Simulation summary

formula & space group & case & functional & remark & result \\
\hline
Ag$_{2}$CuIn & P4/mmm, tetragonal & - & r2SCAN meta-GGA & - & cell volume per atom 16.9 Å3/atom \\
Rh$_{2}$Ni$_{3}$ & Immm, orthorhombic & under biaxial strain of -1% in the (100) plane & HSE06 hybrid DFT & - & magnetic moment 1.07 Bohr magnetons per atom \\
YTlSSe & P-6m2 & -1.2% uniaxial strain along [0001] & LC-ωPBE & without LO-TO splitting & ω$_{max}$(Γ) 308 cm-1 \\
BSb & P4$_{2}$/mnm, tetragonal & - & HSE06 hybrid DFT & without LO-TO splitting & ω$_{max}$(Γ) 685 cm-1 \\
TiFeNiAl & F-43m & +3% biaxial strain in the (001) plane & EAM (force field) & - & frequency of the lowest Γ-point optical mode (negative values denote imaginary frequencies) 173.1 cm-1 \\
bcc Mo & - & under biaxial strain of -1.6% in the (110) plane & DFT-LDA & - & D(E) averaged from about 0.2 eV below to about 0.2 eV above E$_{F}$ 0.600 states/eV per atom; ⟨v$_{F}$⟩ 8.347 10⁵ m/s; strain energy E$_{s}$ 12.73 meV atom⁻¹; mean in-plane stress (negative in compression) -8.528 GPa \\
Ir$_{2}$Pt & Immm, orthorhombic & constrained to the Ir$_{2}$Ni lattice & DFT-LDA & - & D(E) averaged from about 0.2 eV below to about 0.2 eV above E$_{F}$ 0.938 states/eV per atom; ⟨v$_{F}$⟩ 5.818 10⁵ m/s \\
Rb2Ag2SeTe & P-6m2 & -2% biaxial strain in the (10-10) plane & HSE06 hybrid DFT & - & c-axis length 10.01 Å; D$_{calc}$ 5.151 g/cm3; mean nearest-neighbour (NN) spacing 3.004 Å; shortest Se nearest-neighbour distance 2.700 Å; maximum first-shell Se–neighbour separation r$_{max}$ 2.737 Å; strain along the (10-10) plane normal 1.194 % \\
Sr$_{2}$IrRhN$_{2}$ & Pmmm, orthorhombic & - & HISS & - & D(E) averaged from about 0.2 eV below to about 0.2 eV above E$_{F}$ 0.231 states/eV per atom \\
ordered PbS$_{0.125}$Se$_{0.375}$Te$_{0.5}$ & R-3m, rhombohedral & - & PET-MAD-S 1.6 (machine-learned potential) & - & bulk modulus K 44 GPa \\
KNa2Ag3SbP & R3m & - & GGA-PBEsol & - & cell volume per atom 24.4 Å3/atom \\
Ta4AlGa & I422 & - & rev-vdW-DF2 & - & cell volume per atom 17.0 Å3/atom \\
ordered K$_{0.5}$Na$_{0.5}$InBr$_{2}$ & P2/m, monoclinic & - & GGA-PBEsol & - & bulk modulus K 19 GPa \\
Ir$_{4}$PdAuZn$_{6}$ & I4/mmm, tetragonal & uniaxial strain ∥ [001]: +2%, transverse dimensions constant & r2SCAN meta-GGA & - & D(E) averaged from about 0.4 eV below to about 0.4 eV above E$_{F}$ 0.442 states/eV per atom; strain energy E$_{s}$ 4.366 meV atom⁻¹; applied uniaxial stress (σ > 0 for tension) 4.814 GPa \\
CsK2I3 & P-3m1 & - & HSE06 hybrid DFT & - & theoretical direct band gap 4.840 eV \\
LiIrS$_{2}$ & P-3m1, trigonal & - & DFT-LDA & - & theoretical direct band gap 1.117 eV \\
NaSe & C2/m, monoclinic & constrained to the NaS lattice & HSE06 hybrid DFT & - & theoretical direct band gap 1.790 eV \\
GeSi7 & I-42m & +2% biaxial strain in the (001) plane & DFT-LDA & - & cell volume per atom 20.5 Å3/atom \\
AgCuSi & P-6m2, hexagonal & - & r²SCAN-L & - & D(E) averaged from about 0.2 eV below to about 0.2 eV above E$_{F}$ 0.308 states/eV per atom; ⟨v$_{F}$⟩ 8.020 10⁵ m/s \\
Fe$_{2}$Ni$_{2}$In & R-3m, rhombohedral & - & SevenNet-0 (machine-learned potential) & without LO-TO splitting & ω$_{max}$(Γ) 194 cm-1 \\
ZrSiC2 & Pmn21 & - & r2SCAN meta-GGA & - & D$_{calc}$ 5.054 g/cm3; mean nearest-neighbour (NN) spacing 1.956 Å; cell parameter a 3.323 Å; b-axis length 7.992 Å; c-axis length 3.546 Å; average distance from the Zr site to its 4 nearest neighbors 2.326 Å \\
AlB$_{3}$As$_{4}$ & R3m, rhombohedral & constrained to the AlB$_{3}$P$_{4}$ lattice & HSE06 hybrid DFT & - & D(E) averaged from about 0.2 eV below to about 0.2 eV above E$_{F}$ 0.050 states/eV per atom \\
CsPbInCl$_{6}$ & P312, trigonal & - & GGA-PBEsol & - & elastic constant C$_{33}$ 11.81 GPa; elastic constant C$_{44}$ 5.54 GPa; ν$_{H}$ 0.365; longitudinal sound speed in the polycrystalline material 2.307 km/s; polycrystalline transverse sound velocity 1.064 km/s; Debye temperature from elastic constants 108.0 K \\
Cu$_{3}$VO$_{3}$Te & R3m, rhombohedral & - & MS-B86bl & doubtful & CBM effective mass 2.54 m_e \\
CaAgI2Br & C2 & - & GGA-PBEsol & - & hole conductivity effective mass (directional harmonic mean) 1.190 m_e; isotropic shear modulus μ (Hill approximation) 8.54 GPa; Young's modulus E in the Hill approximation 23.11 GPa; ν$_{H}$ 0.353; longitudinal sound speed in the polycrystalline material 2.751 km/s \\
ZrGa$_{2}$In & P4/mmm, tetragonal & - & DFT-LDA & - & frequency of the lowest Γ-point optical mode (negative values denote imaginary frequencies) 111.8 cm-1 \\
Cu$_{7}$Co & Fm-3m, cubic & - & HSE06 hybrid DFT & not the ground state & ΔH$_{f}$ 0.00 eV per atom \\
MnCoSi$_{2}$ & P4/mmm, tetragonal & - & GGA-PBEsol & - & cell parameter a 3.852 Å; c-axis length 2.797 Å; D$_{calc}$ 6.803 g/cm3; mean nearest-neighbour (NN) spacing 2.380 Å; average distance from Mn to its 8 nearest neighbors 2.380 Å \\
ordered MgSi$_{0.5}$Sn$_{0.5}$ & I4/mmm, tetragonal & - & GGA-PBEsol & - & product of resistivity and electron mean free path, averaged over directions 8.118 10⁻¹⁶ Ω m²; in-plane ρλ product 7.271 10⁻¹⁶ Ω m²; ρλ along the c-axis 10.58 10⁻¹⁶ Ω m²; ν$_{H}$ 0.416 \\
CaHg2Cd2S5 & Imm2 & - & r²SCAN-L & - & ΔH$_{f}$ -0.78 eV per atom \\
CaMg$_{2}$Ag$_{3}$ & P4/mmm, tetragonal & - & HSE12 & - & frequency of the lowest Γ-point optical mode (negative values denote imaginary frequencies) 67.08 cm-1 \\
CaZn$_{4}$Se$_{5}$ & I-4m2, tetragonal & - & optB88-vdW & - & theoretical direct band gap 1.265 eV \\